First-principles data

[r²SCAN+U] PbFeF5 [C2/c]: volume = 16.0 Å³/atom
[r²SCAN+U] MnWCl5 [P-6]: volume = 30.3 Å³/atom
[r2SCAN meta-GGA] TiNiIn2 [Cmcm]: volume = 17.9 Å³/atom
[HSE06+D3] CaSnCl4 [C2/m]: volume = 28.0 Å³/atom
[r2SCAN meta-GGA] Gd2CoAl3 [P63/mmc]: volume = 19.2 Å³/atom
[r2SCAN meta-GGA] Sr2CoO4 [I4/mmm]: volume = 12.7 Å³/atom
[r2SCAN meta-GGA] PaRhAs [P63/mmc], spin polarisation off: volume = 19.5 Å³/atom
[r²SCAN+rVV10] Na2H2S3O10F2 [P21212]: volume = 12.7 Å³/atom
[DFT (PBE)] Ta2SiB2 [P4/mbm]: volume = 11.5 Å³/atom
[r²SCAN+U] CuV2O6 (copper(II) metavanadate) [Pm]: volume = 11.2 Å³/atom
[r²SCAN+rVV10] NaAlGeO4 [P2/m]: volume = 10.0 Å³/atom
[r2SCAN meta-GGA] FeIrF6 [R-3]: volume = 12.3 Å³/atom
[r2SCAN meta-GGA] ZrCoP [Pnma]: volume = 13.8 Å³/atom
[r2SCAN meta-GGA] BaMn(SeO4)2 [P321]: volume = 15.8 Å³/atom
[r2SCAN meta-GGA] K4Ra2SnAs4 [Cc]: volume = 36.5 Å³/atom
[r2SCAN meta-GGA] CuCr3V2S8 [Cm]: volume = 17.0 Å³/atom